Calculated properties

| formula | space group | system | functional | result |
|---|---|---|---|---|
| Al2Hf3B4 | R32 | uniaxial strain ∥ [1-100]: -0.8% | HSE | density of states within about 0.2 eV of the Fermi energy 0.111 states/eV per atom; strain energy per atom 0.759 meV/atom; longitudinal stress in uniaxial tension (+) or compression (−) -2.497 GPa |
| TaHfB4 | Immm | - | rev-vdW-DF2 | density of states within about 0.2 eV of the Fermi energy 0.230 states/eV per atom |